Crystal  Space group  System  Method  Result
Mn2W  C2/m  -  hybrid DFT (HSE06)  D(E) averaged from about 0.2 eV below to about 0.2 eV above E$_{F}$ 0.353 states/eV per atom; spin polarization near the Fermi level 8.80 %; largest on-site spin moment 4.168 μ_B
La2AsSb  P4/mmm  -  DFT-PBEsol  D(E) averaged from about 0.2 eV below to about 0.2 eV above E$_{F}$ 0.119 states/eV per atom; Hill-averaged shear modulus G$_{H}$ 35.89 GPa; Young's modulus E in the Hill approximation 90.48 GPa; elastic tensor component C$_{11}$ 108.4 GPa; elastic tensor component C$_{12}$ 62.70 GPa; elastic tensor component C$_{13}$ 17.44 GPa
Ca$_{3}$AuAl$_{3}$Si$_{2}$  P$\bar{6}$2m, no. 189  keeping the Ca$_{3}$NiAl$_{3}$Si$_{2}$ lattice  DFT-PBEsol  D(E) averaged from about 0.2 eV below to about 0.2 eV above E$_{F}$ 0.242 states/eV per atom
PtNiAgAl3  P4mm  -  DFT (r2SCAN)  D(E) averaged from about 0.2 eV below to about 0.2 eV above E$_{F}$ 0.278 states/eV per atom
BaAuInGa$_{2}$  Imm2, no. 44  keeping the BaZnInGa$_{2}$ lattice  vdW-DF-cx  D(E) averaged from about 0.2 eV below to about 0.2 eV above E$_{F}$ 0.392 states/eV per atom
BaMgAg$_{2}$Al$_{2}$  P$\bar{3}$m1, no. 164  -  r2SCAN+SOC  D(E) averaged from about 0.2 eV below to about 0.2 eV above E$_{F}$ 0.419 states/eV per atom
Sc2Ni2Si  Immm  -2.25% biaxial strain in the (001) plane  MS1  D(E) averaged from about 0.2 eV below to about 0.2 eV above E$_{F}$ 0.756 states/eV per atom; elastic strain energy 14.02 meV/atom; average in-plane stress (tensile positive) -6.478 GPa
AgIn  P4/nmm  -  DFT-PBEsol  D(E) averaged from about 0.2 eV below to about 0.2 eV above E$_{F}$ 0.402 states/eV per atom; isotropically averaged Drude plasma energy 9.214 eV; unscreened plasma energy in the basal plane 9.640 eV; c-axis unscreened plasma energy 8.296 eV; orientation-averaged ρλ product 7.780 10⁻¹⁶ Ω m²; product of resistivity and electron mean free path in the ab plane 7.086 10⁻¹⁶ Ω m²
W$_{2}$SnP  P4mm, no. 99  -  hybrid DFT (HSE06)  D(E) averaged from about 0.2 eV below to about 0.2 eV above E$_{F}$ 0.421 states/eV per atom; mean carrier speed at the Fermi energy 5.017 10⁵ m/s; Hill-averaged shear modulus G$_{H}$ 122.0 GPa; Young's modulus E in the Hill approximation 298.9 GPa; elastic tensor component C$_{11}$ 327.0 GPa; elastic tensor component C$_{12}$ 128.0 GPa
Pd$_{3}$Zn  P$\bar{6}$m2, no. 187  keeping the Cu$_{3}$Zn lattice  HSE12s  D(E) averaged from about 0.2 eV below to about 0.2 eV above E$_{F}$ 0.456 states/eV per atom; mean carrier speed at the Fermi energy 6.635 10⁵ m/s
Sn$_{7}$C  Pm, no. 6  applied [001]–[010] shear of +1.8%  hybrid DFT (HSE06)  D(E) averaged from about 0.2 eV below to about 0.2 eV above E$_{F}$ 0.134 states/eV per atom; elastic strain energy 0.811 meV/atom; τ$_{shear}$ 0.491 GPa
TaSe$_{2}$  R$\bar{3}$m, no. 166  -  HSE06+D3(BJ)  D(E) averaged from about 0.2 eV below to about 0.2 eV above E$_{F}$ 0.412 states/eV per atom; mean carrier speed at the Fermi energy 6.486 10⁵ m/s